{"formula": "sigma-Ta₂Al", "sg": "P4₂/mnm", "case": "pressure: 5 GPa", "xc": "DFT-PBE", "N(E) within ~0.4 eV of EF [states/eV per atom]": 0.619}